crystal	symmetry	system	functional	remark	result
MoSi2(10-11) surface reaction CH3Br* → CH3* + Br* (hexagonal crystal structure, Si-terminated slab)	-	-	harmonic transition-state theory on RPBE//rev-vdW-DF2	the surface itself rearranges	log10 of the backward rate constant in site⁻¹ s⁻¹ at 300 °C and unit coverages -9.1
polar orthorhombic (Pca21) HfO2 with Ti on 6.25% of the cation sites	-	(111) film at -1% biaxial strain, one quasi-random Hf30Ti2O64 cell	r2SCAN	not checked against measurements	mean strain-clamped static permittivity, electronic plus ionic 22.8; ε_zz^S (static, z along the film normal) 23.7; ⟨ε_∞⟩ 4.85; static k value along the long a-axis at fixed strain 20.3; static dielectric tensor component ε_22 at constant strain 24.9; ε_c at fixed strain (static, polar axis) 23.2
vacant O site near the boundary between non-crystalline Al2O3 and non-crystalline SiO2	-	1.7 Å into the amorphous SiO2 from interface 1, at a site bonded to 2 Si	HSE06	one site in one model; a metastable level; not converged with the cell's size; this method missed its lab check; includes rebonding	Franck–Condon (vertical) transition level from charge +1 to +2, above E_v of a-Al2O3 0.66 eV; relaxation energy after the vertical transition from charge +1 to +2 2.43 eV; ΔQ = (Σ m_i ΔR_i²)^½ between charge states +2 and +1 9.5 amu^½ Å
breakdown of Mo(CO)(NO) already adsorbed on molybdenum (110) into Mo(CO)* and NO*	-	-	optB88-vdW//rev-vdW-DF2	this method puts whole depositions too far uphill	surface reaction energy ΔE, each adsorbate in its own cell 0.42 eV
N_O in amorphous In-Ga oxide (In:Ga = 1:2)	-	at an O site originally bonded to Ga at 1.90 Å, Ga at 1.90 Å, Ga at 1.97 Å, In at 2.54 Å, Fermi level at the conduction band minimum, against ½N2 and ½O2	r2SCAN	a learned potential made the glass; not checked against measurements, and a related check on crystals missed; one site in one model	defect formation energy, q = +1 5.79 eV; defect formation energy, q = -1 3.20 eV
first-order saddle point on the gas-phase ligand-exchange pathway from Rh(CH2CHCH2)(CO)2 + AlH3 to RhH(CO)2 + AlH2(CH2CHCH2)	-	singlet path, step 1 of 2	ωB97X-D3(BJ)	-	r_Rh–C (bond cleaved in the reaction) 2.13 angstrom; Mayer bond order of the Rh–C bond broken in the reaction 1.80; r_Al–H (bond cleaved in the reaction) 1.74 angstrom; Mayer bond order of the Al–H bond broken in the reaction 0.57; r_Rh–H (bond formed during the reaction) 1.78 angstrom; Rh-H Mayer bond order (bond formed by the reaction) 0.40
Co(PF2)(PF3) adsorbed on Al/Co-terminated CoAl(110)	-	-	rev-vdW-DF2	some starts fell apart, so it may be short-lived	shortest bond from adsorbate Co to surface Co 2.22 angstrom; shortest Co–Al bond length between adsorbate and surface 2.48 angstrom; shortest P–Co bond length between adsorbate and surface 2.10 angstrom; longest Co-P bond length in the adsorbate 2.05 angstrom; longest F-P bond length in the adsorbate 1.61 angstrom
pristine (100) surface of TiN	-	inhibitor layer of methoxytrimethylsilane (bound by SiMe3(OMe) → SiC4H11O* + ½ H2), 1.78 nm² cell	r²SCAN+rVV10	this method missed its lab check on layers' densities and losses; its electronic state is in doubt; this layer may not form	reaction energy per additional molecule on increasing the coverage from 0 to 0.6 nm⁻² -0.85 eV; reaction energy per additional molecule on increasing the coverage from 0.6 to 1.1 nm⁻² -0.96 eV; reaction energy per additional molecule on increasing the coverage from 1.1 to 1.7 nm⁻² -0.99 eV; reaction energy per additional molecule on increasing the coverage from 1.7 to 2.2 nm⁻² -1.06 eV; reaction energy per additional molecule on increasing the coverage from 2.2 to 2.8 nm⁻² -0.13 eV
the reaction Rh(Me-amd)* + O* → Rh(CH3NC(CH3)NCH2)* + OH* on Rh(111)	-	Me-amd: N,N'-dimethylacetamidinate	RPBE//rev-vdW-DF2	-	ΔE‡ from the separately adsorbed reactants 1.45 eV
hydroxylated monoclinic HfO2(-111), with 2.3 terminal OH and 2.3 bridging OH per nm²	-	surface O atom (bonded to 3 Hf, and to Si of the adsorbate; 1.3 Å below the adsorbate-free surface's top heavy atom) beside the adsorbed product of the step O-H* + Si(OEt)4 → O-Si(OEt)3* + EtOH, coverage 0.76 per nm²	PBEsol ΔSCF on r²SCAN+rVV10 geometries	its lab check passed, but had no case like this; the product may have lower forms	O 1s binding energy (referenced to the vacuum level of the adsorbate-free surface, calibrated to one measured line) 535.55 eV; XPS chemical shift of O 1s from the substrate component 0.20 eV
phosphorus on the Al sublattice at the Σ3 (112)[1-10] symmetric tilt grain boundary in RuAl with the CsCl structure	-	1.15 solute atoms per nm²	LAK + Landauer transport	the same calculation in r2SCAN missed its lab check on pure metals' clean boundaries; the solute hardly binds there; the solute's site lies off the boundary plane; may not be converged	impurity-induced excess boundary resistance (resistance × area) 0.002 fΩ m²; area-specific resistance 0.699 fΩ m²; mean probability of electron backscattering at the interface 48.8 %; specific Landauer conductance (per unit area) 0.6983 ×10¹⁵ S/m²
amorphous Ga-Zn-O with Ga:Zn = 5:1	-	O vacancy (charge +1; the missing O was bonded to 3 Ga; nearest metals Ga at 1.8 Å, Ga at 1.9 Å, Ga at 2.9 Å, Zn at 3.7 Å and Ga at 3.7 Å)	r2SCAN	not checked against measurements; a learned potential made the glass; this form is never the stable one in HSE06	standard deviation of the full EPR spectrum due to In, Ga and H hyperfine splittings 124.3 mT; square root of the second central moment of the full EPR spectrum due to In, Ga and H hyperfine interactions without the nucleus contributing most 13.1 mT; normalized participation ratio of the spin density (~170-atom cell) 0.026
GaN	-	vacancy–Zn complex (v(N)–Zn(Ga)), charge +2, atom: Zn with 3 N at 1.93 to 1.94 Å, part of the defect	r²SCAN ΔSCF	such values missed their lab check, which had only other elements	Zn 2p core-level shift with respect to Zn_Ga in the -1 charge state 2.06 eV; initial-state contribution to the Zn 2p core-level shift relative to substitutional Zn on the Ga site in charge state -1 2.23 eV; core-hole screening contribution to the Zn 2p binding-energy shift with respect to substitutional Zn_Ga with charge -1 -0.17 eV
gaseous propene	-	C atom (bonded to 2 H and C), isolated molecule	HSE06 ΔSCF on r²SCAN+rVV10 geometries	-	binding energy E_b of the carbon 1s level with respect to the vacuum level on a scale anchored to one measured peak 290.24 eV; C 1s XPS peak shift in binding energy, referenced to C with 4 bonded H neighbours in CH4 vapour -0.60 eV
fluorite CeO2	-	F on the O site (F(O)), with the pure elements as reservoirs	rev-vdW-DF2 with HSE06 band edges	not checked against measurements	defect formation enthalpy with the Fermi energy at midgap -1.80 eV; defect charge state q (E_F at midgap) 1 e
Al5W	P6322	off-center Cl on Al's site, the 6g Al site	PBEsol + defect scattering theory	not checked against measurements; only the initial slope, as a whole at.% may add far less	orientationally averaged specific residual resistivity (dilute limit) 27.7 μΩ cm per at.%
reaction iPr-amd* → CH3CH(CH3)NCCH3* + CH3CH(CH3)N* on Si-terminated CoSi2(111)	-	iPr-amd: N,N'-diisopropylacetamidinate	harmonic transition-state theory on r²SCAN+rVV10//rev-vdW-DF2	the same calculation in rev-vdW-DF2 missed its lab check on barriers	log10 of the forward rate constant in s⁻¹ at 200 °C 3.9; log10 of the forward rate constant in s⁻¹ at 300 °C 5.6; log10 of the forward rate constant in s⁻¹ at 400 °C 6.7; log10 of the backward rate constant in site⁻¹ s⁻¹ at 300 °C and unit coverages 3.1
α-quartz SiO2	P3221	F–B complex (F(i)–B(Si)), charge -1, C1 symmetry, local vibrational mode: the 2nd highest of 4	PBEsol at r²SCAN's lattice	its lab check passed, but had no case like this	harmonic vibrational frequency 1332 1/cm
oxygen vacancy with incorporated nitrogen near the interface between amorphous HfO2 and the amorphous InGaZn4O7 beneath it	-	6.7 Å into the amorphous InGaZn4O7 from interface 1	HSE06	one site in one model	total spin magnetic moment (q = +3) 2 μ_B; shortest bond distance from the N atom, to a neighbouring O, charge state +3 1.234 angstrom; IAO partial charge on N (charge state +3) -0.20 e; Hirshfeld spin moment of the N atom carrying the most spin, charge state +3 0.93 μ_B
the reaction NbBr4* → NbBr3* + Br* on Si-terminated NbSi2(10-12)	-	-	harmonic transition-state theory on RPBE//rev-vdW-DF2	-	log10 of the forward rate constant in s⁻¹ at 200 °C 11.3; log10 of the forward rate constant in s⁻¹ at 300 °C 11.5; log10 of the forward rate constant in s⁻¹ at 400 °C 11.6
gas-phase reaction SeH(OtBu) → SeH(OH) + Me2C=CH2	-	-	transition-state theory on CCSD(T)//PBE0-D3(BJ)	not checked against measurements	log10 of the high-pressure-limit unimolecular rate constant k∞ in s⁻¹ at 200 °C -11.5; log10 of the high-pressure-limit unimolecular rate constant k∞ in s⁻¹ at 300 °C -7.0; log10 of the high-pressure-limit unimolecular rate constant k∞ in s⁻¹ at 400 °C -3.9
beta-Ga2O3	C2/m	N interstitial defect (N(i)), net spin 1 μB at charge 0 and 0 μB at charge -1, in a metastable form at charge -1	HISS	such barriers missed their lab check, and real ones can be far lower	classical electron capture barrier at charge 0 from the configuration coordinate diagram 0.06 eV; Marcus barrier for electron capture in charge state 0 0.05 eV
TS3 of the aqueous SiF3-N(SiH3)2 + OH⁻ reaction (Si–N cleavage, cluster model of SiN_x)	-	3 further explicit waters, etchant at 1 mol/L, associative path; at this point: Si-N breaks and 2 H transfers	ωB97M-V/SMD//B3LYP-D4	-	Wiberg index of the scissile Si–N bond to the leaving group 0.46; IAO atomic charge at the Si centre 1.91 e; IAO charge q(N) of the leaving atom -1.20 e
*CH3CH → *CH2CH + *H over Ru(10-11)	-	-	RPBE//rev-vdW-DF2	not checked against measurements	surface reaction energy ΔE, each adsorbate in its own cell -0.05 eV